Simulation summary

crystal & symmetry & system & functional & remark & result \\
\hline
ruthenium(0001) carrying a quarter monolayer of oxygen in hcp hollows, (2×2) & - & band of the in-plane vibration of H bonded to three Ru (the lower in wavenumber of 2 such; one mode per cell) at the reacting site after the step RuCp2 → C10H9Ru* + H* (RuCp2 dissociates at a C-H bond of a ring), simulation cell of 1.0 nm² & rev-vdW-DF2 & not checked against measurements; the product may have lower forms & IR intensity per cell with the field normal to the surface 0.1 km/mol \\
amorphous SiO2 with 4.1 OH per nm² & - & band of the O-H stretch of hydrogen-bonded OH bonded to Si (the 2nd highest in wavenumber of 3 such; one mode per cell) at the reacting site after the step O-H* + SiMe3(OEt) → O-SiMe2(OEt)* + CH4, 1.5 nm² cell & r2SCAN+rVV10 & such values missed their lab check in r2SCAN+rVV10; one small patch, and a learned potential made the glass; the product may have lower forms & harmonic normal-mode frequency 3382 1/cm; harmonic wavenumber ν̃ of the deuterated analogue (D instead of H) 2467 1/cm \\
bare Mo(110) slab & - & Si atom (in SiH; bonded to H, and to 4 Mo of the surface) of reacted SiH3 (split into SiH (on Mo) and 2 × H (on Mo)), at a coverage of 0.89/nm² & r2SCAN ΔSCF on r2SCAN+rVV10 geometries & not checked against measurements; other products may be lower & shift in Si 2p3/2 core ionisation energy (binding energy plus adsorbate-free surface work function) relative to silicon attached to 4 H in SiH$_{4}$ gas -3.93 eV; initial-state Si 2p3/2 binding energy shift (vs. Si bound to 4 H in gaseous SiH$_{4}$, work function of the adsorbate-free surface added) 0.21 eV; final-state (FS) term of the Si 2p3/2 CLS (ref. Si bound to 4 H in SiH$_{4}$ gas, adsorbate-free surface WF added) -4.14 eV \\
product complex of the gas-phase protolysis Rh(cod)Cp + PH3 → Rh(PH2)(cod) + CpH & - & singlet; cod: 1,5-cyclooctadiene & PBE0-D3(BJ)//ωB97X-D3(BJ) & not checked against measurements & enthalpy change from the free reactants at 298 K 46.5 kJ mol⁻¹ \\
ZB GaAs & - & Si-vacancy pair (Si$_{As}$–V$_{As}$), charge -1, spin 1/2, about C1 symmetry, nucleus: Ga with 4 As at 2.45 to 2.46 Å, 4.13 Å from the atom with the most spin & DD-PBE0 on HSE06 geometries & this charge is never the stable one & integrated spin magnetization in the atom's Voronoi volume 0.028 electrons \\
amorphous In-Zn-O with In:Zn = 1:2 & - & O atom (neighbours In at 2.04 Å (which has 5 O), Zn at 2.07 Å (5 O), In at 2.09 Å (6 O)), melt-quench model no. 1, without defects, 1 eV smearing, energy calibration from the experimental ZnO peak position & r2SCAN with half a core hole & such values missed their lab check; a learned potential made the glass & O K-edge absorption onset at a cross section of 0.25 Mb 530.84 eV; O K-edge XAS centroid (528–548 eV) 538.36 eV; O K-edge XANES peak energy (peak 1 of 4) 532.9 eV; hν at the 2nd of 4 O K-edge absorption maxima 536.0 eV; position of the 3rd of 4 oxygen K-edge X-ray absorption peaks 537.4 eV; E$_{peak}$ (O K-edge XAS, peak 4 of 4) 541.5 eV \\
pseudomorphic Si0.5Ge0.5 on Si(001) & - & Si atom (bonded to 3 Si at 2.33 to 2.35 Å and 1 Ge at 2.39 Å; 3.2 Å from the defect's centre; 6.3 Å into the Si0.5Ge0.5 from the interface) at interstitial H (charge +1; 8.3 Å into the Si0.5Ge0.5 from the interface) in a stack & HSE06 & one small model of the interface & net charge on Si from ground-state IAO population analysis 0.01 e \\
the reaction SiH3Cl* → SiH2Cl* + H* on Si-terminated CoSi2(111) precovered with 3.4 (EtCp) per nm² & - & 1.49 nm² cell & rev-vdW-DF2 & the layer has a lower arrangement that the search missed; DFT didn't follow the whole path & silicon-hydrogen distance in the activated complex (bond being broken) 1.60 Å; imaginary frequency of the transition state (magnitude, rigid slab) 70 1/cm; Q$_{ads}$^TS (Bader, net) -0.35 e; zero-point energy correction to the forward activation energy -0.03 eV \\
hafnon (HfSiO$_{4}$) & - & Al-Al pair (Al$_{Si}$–Al$_{Si}$), charge -1, spin 1/2, about Cs symmetry, nucleus: Hf with 8 O at 2.07 to 2.32 Å, 2.19 Å from the atom with the most spin & PBEsol on HSE06 geometries & this charge is never the stable one & integrated spin magnetization in the atom's Voronoi volume -0.009 electrons \\
the aqueous cleavage of the Si-Si bond of SiH(SiH3)2-SiH3 (a cluster model of silicon) by water & - & 6 further explicit waters, in pure water, an alternative to the lowest path found, associative path & r2SCAN-D4/SMD//B3LYP-D4 & this method missed its lab check & Δ‡G at 25 °C (greatest increase from the reactants or any preceding local minimum) 131.1 kJ mol⁻¹ \\
zinc-blende CdS & F-43m & Pb on Cd's site & r2SCAN with HSE06 band edges & a further charge may be stable & highest thermodynamically stable charge state 2 e; lowest stable charge state q 0.00 e \\
V_O + F near the interface of o-Hf$_{0.5}$Zr$_{0.5}$O$_{2}$(100) on amorphous SiO$_{2}$ & - & in the amorphous SiO$_{2}$, 1.9 Å away from interface 1 & HSE06 & one site in one model; a metastable level; this method missed its lab check & E$_{t}$ − E$_{V}$ (+1/0, o-Hf$_{0.5}$Zr$_{0.5}$O$_{2}$) 4.52 eV; E$_{t}$ − E$_{V}$ (0/-1, o-Hf$_{0.5}$Zr$_{0.5}$O$_{2}$) 2.14 eV \\